DFT results

r²SCAN+rVV10 predicts that the reaction CH3* + H* → CH4(g) (recombinative desorption) at two bonded surface atoms (Ga-CH3 and As-H) on otherwise clean (110)-oriented Al0.5Ga0.5As surface (1.36 nm² simulation cell) (remark: one random arrangement of the alloy) has a Bader partial charge of the reacting arsenic atom at the transition state of -0.57 e, a Bader partial charge of the reacting gallium atom at the transition state of 0.87 e, a Bader partial charge of the reacting hydrogen atom at the transition state of 0.00 e and a Bader partial charge of the reacting carbon atom at the transition state of -0.39 e.
r²SCAN+rVV10 predicts that the reaction SiH4(g) → SiH3* + H* (dissociative adsorption; SiH3 goes to the As atom and H to the Ga atom) at two bonded surface atoms (bare Ga and bare As) on bare GaAs(110) surface (1.35 nm² simulation cell) has a Bader partial charge of the reacting arsenic atom at the transition state of -0.82 e, a Bader partial charge of the reacting gallium atom at the transition state of 0.79 e, a Bader partial charge of the reacting silicon atom at the transition state of 2.56 e and a Bader partial charge of the reacting hydrogen atom at the transition state of -0.56 e.